DFT results

fifth transition state in the aqueous cleavage of the Si-Si bond of SiF3-Si(SiH3)(GeH3)2 (a cluster model of SiGe) by HF2⁻, 3 further explicit waters, etchant at 1 mol/L, associative path; at this point: 2 H transfers
functional: B3LYP-D4/C-PCM
Si-Si bond distance (bond to the leaving group): 4.447 Å
magnitude of the imaginary wavenumber: 408 cm^-1

intermediate in the aqueous oxidation of the Si-Si bond of Si(OH)3-SiH2PH2 (a cluster model of phosphorus-doped silicon) by HO2⁻, 3 further explicit waters, etchant at 1 mol/L, multistep oxidation; at this point: adduct
functional: B3LYP-D4/C-PCM
Si-Si bond distance (bond to the leaving group): 2.377 Å

transition state in the aqueous cleavage of the Si-Si bond of SiH3-SiH3 (a cluster model of silicon) by water, 1 further explicit water, in pure water, direct path with no adduct; at this point: Si-O forms, Si-Si breaks and H transfer
functional: B3LYP-D4/C-PCM
Si-Si bond distance (bond to the leaving group): 3.004 Å
magnitude of the imaginary wavenumber: 195 cm^-1
d(Si–O) of the forming bond: 1.754 Å
angle between the forming bond and the leaving-group bond: 79 deg

first transition state in the aqueous oxidation of the Si-Si bond of SiH2(OH)-SiH3 (a cluster model of silicon) by peracetic acid with HF, 3 further explicit waters, etchant at 1 mol/L, its parts already together, multistep oxidation; at this point: Si-O forms and H transfer
functional: B3LYP-D4/C-PCM
Si-Si bond distance (bond to the leaving group): 2.355 Å
magnitude of the imaginary wavenumber: 136 cm^-1
d(Si–O) of the forming bond: 2.142 Å
angle between the forming bond and the leaving-group bond: 83 deg